1. chalcopyrite copper gallium telluride: HSE06 magnetic moment 0.00 μB per atom